Simulation summary

KCu2TaSe4 (Ama2) | HSE06 | calculated minimum direct band gap 2.51 eV
Hf2NiAl3 (R-3m) | r²SCAN | bulk modulus K 141 GPa
orthorhombic YScSe₃ (Pnma) | HSE06 | calculated energy gap 2.12 eV
tetragonal cesium lead triiodide | HSE06 | calculated minimum direct band gap 1.95 eV
orthorhombic Cs₃YSb₂ (Ibam) | r²SCAN | volumetric mass density 3.95 g/cm^3 | E_compound − E_competing phases -16 meV atom⁻¹ | crystal binding energy relative to isolated atoms 2.71 eV atom⁻¹
orthorhombic NdCr₂B₆ (Immm) | PBE (remark: 4f moments left out) | total magnetic moment per atom 0.00 μ_B/atom
monoclinic CuNiS₆ (P2/m) | r2SCAN+rVV10 | ΔEf -0.18 eV atom⁻¹
tetragonal RbMn₂CuP₂ (P4/nmm) | r2SCAN+rVV10 | max. atomic moment 3.75 Bohr magnetons | Js 0.00 T | ferromagnetic stabilization energy relative to the lowest competing magnetic order -472 meV per magnetic atom